Computed values

Calculations on V5MnCo4 in #123 with PBEsol yield a C13 of 195.4 GPa, a C33 of 307.1 GPa, a C44 of 96.85 GPa, a highest spin magnetic moment among all atomic sites of 1.218 μ_B, an isotropic Poisson ratio (VRH) of 0.344 and a longitudinal wave speed c_L in a polycrystal of 6.615 km/s.
Calculations on Ge4Si3C in #160 (+3% biaxial strain in the (11-20) plane) with r²SCAN yield a D(E) averaged from about 0.2 eV below to about 0.2 eV above E_F of 0.056 states/eV per atom, a total energy per atom referenced to zero strain of 20.94 meV per atom and a mean biaxial stress (tension positive) of 5.695 GPa.
With r²SCAN+rVV10, we obtain for HfTaS3Te in P3m1 a volume per atom of 22.7 Å³ per atom.
Calculations on NiPdIn2 in #25 (+0.5% biaxial strain in the (001) plane) with r²SCAN yield a largest Ni–ligand distance in the first coordination shell of 3.230 angstrom and an out-of-plane strain ε_⊥ for the (001) orientation of -0.519 %.
With HSE06, we obtain for Cs2PdH6 in #225 a volume per atom of 20.5 Å³ per atom.
Calculations on Rb2NaP in #194 with vdW-DF3-opt2 (remark: doubtful: the gap is so narrow that the bands may be inverted) yield a conduction-band effective mass of 0.11 m₀.
Calculations on PtCoAl in #12 with LDA (remark: doubtful: it includes the strain energy of another functional's geometry) yield a ΔE_f of -0.59 eV per atom.
Calculations on BaSrTiRuO6 in #216 (+1.5% uniaxial strain along [111]) with r²SCAN+D3(BJ) yield a D(E) averaged from about 0.2 eV below to about 0.2 eV above E_F of 0.215 states/eV per atom, a spin polarization near the Fermi level of -100 %, a highest spin magnetic moment among all atomic sites of 1.247 μ_B, a total energy per atom referenced to zero strain of 2.246 meV per atom and a uniaxial normal stress (compression negative) of 3.884 GPa.
With MS-PBEl, we obtain for Sr3RuO6 in R-3 (remark: doubtful: it includes the strain energy of another functional's geometry) a ΔE_f of -2.05 eV per atom.
With r²SCAN, we obtain for ordered PbS0.25Te0.75 in #166 (+3% biaxial strain in the (0001) plane) a conduction-band effective mass of 0.45 m₀.
Calculations on BaAl2ZrO6 in #155 with LDA (remark: doubtful: it includes the strain energy of another functional's geometry) yield a ΔE_f of -3.50 eV per atom.
With HSE06, we obtain for Cd3MgZn2Se5Te in #8 (+1.5% shear strain between [100] and [010]) a theoretical bandgap energy of 1.86 eV.
With DD-r²SCANH, we obtain for potassium trichloride in #166 a theoretical bandgap energy of 5.99 eV.
With M06-SX, we obtain for ScInS2 in #160 (at 2 GPa) a theoretical lowest direct bandgap of 2.321 eV.
With MACE-MPA-0 (machine-learned potential), we obtain for Zn3MnO4 in #47 a volume per atom of 10.6 Å³ per atom.
With HSE06, we obtain for Mg2Hg3Te5 in I-4m2 (+0.8% biaxial strain in the (001) plane) a volume per atom of 34.9 Å³ per atom.
Calculations on TiCo4Ge3 in #139 (at 9 GPa) with r²SCAN yield a theoretical bandgap energy of 0.00 eV.
With PBEsol, we obtain for Pb3HgSe2Te2 in #38 a median ħω of optical transitions of 2.105 eV.
With rVV10, we obtain for C6H10Cl4N4Pd in #2 (remark: without LO-TO splitting) a highest phonon wavenumber at q = 0 (without LO–TO splitting) of 3209 cm-1.
With PBEsol, we obtain for Fe8Ag in I4/mmm (-3.6% biaxial strain in the (001) plane, other dimensions held) (remark: doubtful) a total energy per atom referenced to zero strain of 38.16 meV per atom.
With LDA, we obtain for AlB4NP4 in #160 (at 10 GPa) a theoretical bandgap energy of 0.00 eV.
Calculations on wolframite-type scandium tantalate (-1.2% uniaxial strain along [010]) with M06-HF yield a theoretical lowest direct bandgap of 12.85 eV.
Calculations on CdHgZnS3 in #156 with HSE06 yield a theoretical lowest direct bandgap of 1.281 eV.
Calculations on KGaGeO4 in I-4 with PBEsol+D3 yield a conduction-band effective mass of 0.44 m₀.